Simulation summary

According to Boltzmann equation in PET-MAD, on a structure that the potential relaxed and DFT didn't, with Sn's mass set to 91.2, Ca₂SnO₄ (calcium orthostannate) [Pbam, orthorhombic] (temperature: 300, mass of: Sn, mass: 91.2) has a direction-averaged lattice thermal conductivity κ_lat at 300 K from the phonon BTE with a machine learning potential and one element's atomic mass altered of 11.18 W/m-K, a phonon thermal conductivity κph in the best heat-conducting direction at 300 K with the mass of one atomic species altered (Boltzmann transport, machine learning interatomic potential) of 16.78 W/m-K, a lattice thermal conductivity along the least conductive direction at 300 K (BTE, machine-learned potential, atomic mass of one element changed) of 8.24 W/m-K, a ratio of κph along the most conductive direction to that along the least conductive at 300 K with one element assigned a different mass (Boltzmann transport, ML force field) of 2.04, an average isotopically pure lattice thermal conductivity at 300 K (BTE, machine-learning potential, atomic mass of one element changed) of 11.34 W/m-K and a mean relative phonon linewidth at 300 K (BTE, machine-learning potential, one element's mass changed) of 1.43 %.

At the DD-r²SCANH with spin-orbit coupling level, AsO₂Tl [Pca2₁, orthorhombic] shows a calculated band-gap energy of 4.0 eV.